Q: What does r²SCAN+SOC give for magnesium substituting for niobium (Mg_Nb) in A15 Nb3Te (1 of 24 replaced)?
A: The substitution energy is 1.55 eV.

Task: estimate the vdW-DF3-opt1 result for carbon substituting for silicon (C_Si) in orthorhombic Sr2AgGeSi2 (No. 69) (1 of 8 replaced) (remark: doubtful: it includes the strain energy of another functional's geometry).
Answer: substitution energy 2.38 eV

Task: estimate the DFT-r2SCAN result for manganese substituting for titanium (Mn_Ti) (site 1 of 4) in trigonal HfTi4NbN6 (hafnium titanium niobium nitride) (No. 156) (1 of 16 replaced) (remark: doubtful: the cells may differ in a second way, such as a distortion that only some of them made, so their differences needn't come from the stated change).
Answer: substitution energy 2.67 eV

Task: estimate the DFT-PBEsol result for Ga substituting for Au (13-fold site) in Ni3Au4 (I4/mmm) (1 in 20).
Answer: substitution energy -0.88 eV

Q: What does DFT-PBEsol give for arsenic substituting for germanium (As_Ge) (9-fold site) in monoclinic Sc3Pd2Ge4 (scandium palladium germanide) (No. 12) (1 of 12 replaced)?
A: The substitution energy is -0.25 eV.

Q: What does DFT-HSE06 give for Na substituting for Ca (9-fold site) in Ca5Cu2Cd (Fmmm) (1 in 20) (remark: doubtful: it includes the strain energy of another functional's geometry)?
A: The substitution energy is 0.57 eV.

Q: What does MACE-MPA-0 (machine-learned potential) give for aluminum substituting for tin (Al_Sn) (site 2 of 3) in hexagonal CaNb6Sn6 intermetallic (No. 191) (1 of 18 replaced)?
A: The substitution energy is 0.47 eV.

Task: estimate the DFT-HSE06 result for lead substituting for germanium (Pb_Ge) (site 2 of 2) in monoclinic Ag4CdGe2S7 (No. 9) (1 of 4 replaced) (remark: doubtful: it includes the strain energy of another functional's geometry).
Answer: substitution energy 1.11 eV

Q: What does DFT-PBEsol give for bismuth substituting for selenium (Bi_Se) (site 1 of 2) in monoclinic Cu2HgSnSSe3 (No. 8) (1 of 12 replaced)?
A: The substitution energy is 1.23 eV.

Task: estimate the optB88-vdW result for Hg substituting for Ga (site 1 of 3) in Sr2Au3CuGa4 (C222) (1 in 12) (remark: doubtful: it includes the strain energy of another functional's geometry).
Answer: substitution energy 0.56 eV

Task: estimate the DFT-r2SCAN result for Sb substituting for As (next to 1 As and 3 Re) in Re3As7 (Im-3m) (1 in 28).
Answer: substitution energy 0.49 eV

Q: What does DFT-r2SCAN give for a Br-on-As substitution in B8 AlAs (substitution level 1/24)?
A: The substitution energy is -0.43 eV.

Task: estimate the DFT-r2SCAN result for beryllium substituting for copper (Be_Cu) (site 2 of 2) in enargite-type Cu3SbS4 (1 of 12 replaced).
Answer: substitution energy -1.12 eV

Task: estimate the DFT-HSE06 result for nickel substituting for copper (Ni_Cu) in hexagonal BaCuSn intermetallic (No. 194) (1 of 8 replaced).
Answer: substitution energy 0.46 eV

Q: What does DFT-HSE06 give for gallium substituting for silicon (Ga_Si) (site 6 of 7) in triclinic Si7C3Ge4 (No. 1) (1 of 14 replaced)?
A: The substitution energy is -0.16 eV.

Task: estimate the DFT-PBEsol result for rhenium substituting for molybdenum (Re_Mo) in orthorhombic Ti3MoSi4 (titanium molybdenum silicide) (No. 47) (1 of 4 replaced).
Answer: substitution energy 0.54 eV

Q: What does DFT (LDA) give for gallium substituting for tin (Ga_Sn) in cubic HgSnBi2 intermetallic (No. 225) (1 of 8 replaced) (remark: doubtful)?
A: The substitution energy is -0.13 eV.

Task: estimate the rev-vdW-DF2 result for Nb substituting for Cu in TiCu2Al (Fm-3m) (1 in 16) (remark: doubtful: it includes the strain energy of another functional's geometry).
Answer: substitution energy 1.19 eV

Task: estimate the DFT-PBEsol result for indium substituting for germanium (In_Ge) (6-fold site) in monoclinic SrGe2O5 (No. 15) (1 of 8 replaced).
Answer: substitution energy 2.19 eV

Task: estimate the rVV10 result for indium substituting for tin (In_Sn) (site 1 of 2) in triclinic Ta2Sn3Se10 (tantalum tin selenide) (No. 2) (1 of 6 replaced).
Answer: substitution energy 0.04 eV

Q: What does SOGGA give for Ta substituting for Zr in HfZrIr4Zn2 (P4/mmm) (1 in 4) (remark: doubtful: it includes the strain energy of another functional's geometry)?
A: The substitution energy is 0.68 eV.

Q: What does DFT-PBEsol give for rhodium substituting for scandium (Rh_Sc) in rock salt ScN (No. 225) (1 of 27 replaced)?
A: The substitution energy is 4.62 eV.

Task: estimate the r²SCAN+rVV10 result for chromium substituting for tellurium (Cr_Te) (3-fold site) in beta-As2Te3 (1 of 21 replaced).
Answer: substitution energy 0.61 eV

Task: estimate the PET-MAD-S 1.6 (machine-learned potential) result for aluminum substituting for tin (Al_Sn) in monoclinic La3Ag4Sn2Ge2 (lanthanum silver tin germanide) (No. 12) (1 of 6 replaced).
Answer: substitution energy 0.48 eV